monoclinic Ca₅Si₂N₆ [C2/m] by DD-RSH-CAM -> computed Eg^dir − Eg (DD-RSH-CAM) 0.15 eV
KNaTl2Cl6 [R3] by DD-RSH-CAM with spin-orbit coupling -> computed Eg^dir − Eg (DD-RSH-CAM) 0.60 eV
RbCO2Cl [C2/m] by DD-RSH-CAM with spin-orbit coupling -> computed Eg^dir − Eg (DD-RSH-CAM) 0.00 eV
orthorhombic AlAsSe₃ [Cmc2₁] by DD-RSH-CAM with spin-orbit coupling -> computed Eg^dir − Eg (DD-RSH-CAM) 0.31 eV
tetragonal SnMoO₄ [I4₁/a] by DD-RSH-CAM with spin-orbit coupling -> computed Eg^dir − Eg (DD-RSH-CAM) 0.21 eV
Ge2PoO6 [P-31m] by DD-RSH-CAM with spin-orbit coupling -> computed Eg^dir − Eg (DD-RSH-CAM) 0.15 eV